Calculations on the band of the B-B stretch of BH2 bonded to B (mixed with the skeletal bend at Si bonded to B and three Si; one mode per cell) at the reacting site after the step Si-H* + B2H6 → Si-B2H5* + H2 on dimerized Si(100) slab (2×1 reconstruction, one terminal H per dimer atom) (simulation cell of 1.2 nm²) with PBEsol (remark: the product may have lower forms) yield a harmonic wavenumber of 817 cm-1. With RPBE on r2SCAN geometries, we obtain for Sb on the vanadium site in vanadium aluminium carbide (V2AlC) (#194) (remark: not checked against measurements) a solution energy (against bulk Sb and bulk V) of 5.17 eV. With r2SCAN, we obtain for an unsaturated bond on a C atom bonded to three Si atoms, close to the interface of SiO2 on the polar faces of 4H-SiC, model 4 (0.7 Å into the 4H-SiC from interface 2, the C face, (000-1), of 4H-SiC against SiO2, total charge 0, reaction: C• + H2 → C-H + H) (remark: one path at one site in one model; only H's modes are counted; the same calculation in HSE06 missed its lab check) a zero-point correction to the forward barrier (with hydrogen) of -0.096 eV, a zero-point correction to the forward barrier (with deuterium) of -0.068 eV, a zero-point correction to the reverse barrier (with hydrogen) of -0.073 eV, a zero-point correction to the reverse barrier (with deuterium) of -0.052 eV, a zero-point correction to the reaction energy (with hydrogen) of -0.022 eV and a zero-point correction to the reaction energy (with deuterium) of -0.016 eV. Calculations on C in an interstitial position in Ni2Al3 (#164) (another low-energy site, C next to 5 Al, host Ni displaced off lattice sites, 0.71 Å from the nearest ideal Ni site) with RPBE on rescaled r2SCAN geometries (remark: not checked against measurements) yield a relative energy (above r2SCAN's most stable site, which has C next to 1 Ni and 4 Al; without zero-point energy) of 0.13 eV. With LAK on r2SCAN geometries, we obtain for an O atom (neighbours Ga at 1.82 Å (which has 4 O), Ga at 1.85 Å (3 O), In at 2.35 Å (5 O); 3.48 Å from the defect) at an O vacancy with one H 3.1 Å away (charge 0; as a hydroxyl; the missing O was bonded to 1 In and 2 Ga; the metals nearest to the vacant site are Ga at 1.5 Å, Ga at 1.5 Å, Ga at 3.0 Å, In at 3.0 Å and In at 3.4 Å) in amorphous In-Ga-O with In:Ga = 1:5 (remark: not checked against measurements; a learned potential made the glass; this form is never the stable one in HSE06) an isotropic ¹⁷O hyperfine coupling of -55.4 MHz, a principal ¹⁷O hyperfine value (smallest in size) of -43.8 MHz, a principal ¹⁷O hyperfine value (middle in size) of -44.5 MHz and a principal ¹⁷O hyperfine value (largest in size) of -77.8 MHz. Calculations on a complex of Al on the Ga site and F on the N site in gallium mononitride (GaN) (charge +1, spin 1/2, about Cs symmetry, nucleus: N with 4 Ga at 1.91 to 1.97 Å, 3.75 Å from the atom with the most spin, mean of 2 alike) with r2SCAN on HSE06 geometries (remark: this charge is never the stable one; in a test radical the isotropic part was over 25% off the all-electron value) yield an isotropic ¹⁴N hyperfine coupling a of 11.1 MHz and an axial ¹⁴N hyperfine coupling b (A∥ = a + 2b) of 1.20 MHz. Calculations on an In atom (bonded to 5 O; 3.13 Å from the defect) at an O vacancy (charge 0; the missing O was bonded to 2 In and 2 Zn; nearest metals Zn at 1.4 Å, In at 1.8 Å, Zn at 2.3 Å, In at 3.1 Å and Zn at 3.2 Å) in amorphous indium gallium zinc oxide with an atomic ratio of In:Ga:Zn = 1:3:2 with r2SCAN (remark: not checked against measurements; a learned potential made the glass; with the core hole its sign may differ) yield an initial-state In 1s binding-energy shift (relative to its element's mean in the defect-free film) of 0.70 eV and an initial-state In 1s binding-energy shift (relative to the same atom without the defect) of 0.34 eV. With harmonic transition-state theory on RPBE//rev-vdW-DF2, we obtain for the SiH3Cl* → SiH2Cl* + H* step on Si-terminated t-WSi2(112) at a CH3 precoverage of 4.8 nm⁻² (A = 1.24 nm²) (remark: the surface itself rearranges; the layer rearranges into a higher form than its reference, and a lower one may exist; the reactant is unbound in this method, so this means little) a log10 of the forward rate constant in s⁻¹ (200 °C) of -7.5, a log10 of the forward rate constant in s⁻¹ (300 °C) of -4.0 and a log10 of the forward rate constant in s⁻¹ (400 °C) of -1.6. With r2SCAN, we obtain for As at the Σ3 (111)[1-10] symmetric tilt grain boundary in bcc Mo (most stable site, one solute atom per 0.69 nm²) a shortest As-Mo distance from the solute of 2.44 Å, a Bader charge of the As solute of -0.98 e and a Voronoi volume of the As solute of 15.2 Å³. Calculations on H in an interstitial position in zinc monoselenide (ZnSe) (net spin moment: 0 μB for charge +1, 1 μB for charge 0) with HISS (remark: one charge is never the lowest (negative U)) yield a mass-weighted displacement ΔQ between the charge states (+1/0) of 8.19 amu^½ Å and a largest displacement of an atom between the charge states (+1/0) of 2.38 Å. With HSE06 on r2SCAN geometries, we obtain for substitutional Si on the P site at the P core of a Lomer dislocation in gallium monophosphide (GaP) (#216) (Burgers vector 1/2⟨110⟩, line along ⟨110⟩, glide plane (001), core structure: 5/7 ring, one defect per 15.4 Å of line) (remark: the same calculation in r2SCAN missed its lab check in Si; includes the potential of a charged line, which depends on the cell; the crystal between the cell's cores is strongly sheared) a binding energy to the dislocation (positive if they attract, Fermi level 0.37 eV above the valence band) of 1.01 eV and a binding energy to the dislocation (positive if they attract, Fermi level 1.59 eV above the valence band) of 1.01 eV. With r2SCAN + one-dimensional multiphonon theory with HSE06 coupling, we obtain for a complex of In on the Hf site and H in an interstitial position in m-hafnium(IV) oxide (total magnetic moment 1 μB for q = -1 and 0 μB for q = -2, metastable configuration at q = -2) (remark: one charge is never the lowest (negative U); the pair isn't bound at some charges; one charge would lose its carrier to a band; such values missed their lab check badly, and real capture can be far faster) a direct multiphonon capture cross-section at 300 K (electron capture at charge -1) of 3.3e-22 cm². With B3LYP-D4/C-PCM, we obtain for the first intermediate in the aqueous cleavage of the Si-H bond of Si(CH3)3-H (a cluster model of hydrogen-rich SiC or SiCO) by OH⁻ (3 further explicit waters, etchant at 1 mol/L, associative path; at this point: adduct) a Si-H distance (bond to the leaving group) of 1.631 Å, a Si-O distance (new bond) of 1.962 Å and an angle between the new bond and the bond to the leaving group of 176 degrees. Calculations on the gas-phase protolysis MoH2(EtCp)2 + HCl → MoH(EtCp)2Cl + H2 with transition-state theory with Eckart tunneling on ωB97M-V//ωB97X-D3(BJ) (remark: this method missed its lab check on rates) yield a log10 of the reaction probability per collision (100 °C, high-pressure limit) of -18.8, a log10 of the reaction probability per collision (200 °C, high-pressure limit) of -15.6, a log10 of the reaction probability per collision (300 °C, high-pressure limit) of -13.6 and a log10 of the reaction probability per collision (400 °C, high-pressure limit) of -12.1. With r2SCAN, we obtain for an O atom (bonded to 4 In; 2.89 Å from the defect) at interstitial H (charge -1; as a hydroxyl; nearest metals Zn at 2.4 Å, Zn at 2.4 Å, In at 2.6 Å, In at 2.7 Å and Ga at 3.1 Å) in amorphous indium gallium zinc oxide with an atomic ratio of In:Ga:Zn = 5:1:6 (remark: not checked against measurements; a learned potential made the glass; it may ionize in a larger cell; metals trap two of the electrons, and in HSE06 such forms are almost never as stable as charge +1; without the cell's charged background, about 0.2 eV higher per unit of positive charge; with the core hole its sign may differ) an initial-state O 1s binding-energy shift (relative to its element's mean in the defect-free film) of 0.10 eV and an initial-state O 1s binding-energy shift (relative to the same atom without the defect) of -0.32 eV. With r2SCAN with HSE06 band edges + a polaron self-interaction correction, we obtain for W on the Sn site in inverse spinel dizinc stannate (#91) (remark: such peaks were too low in GaN) an emission peak if radiative (hole capture at charge +1) of 1.48 eV.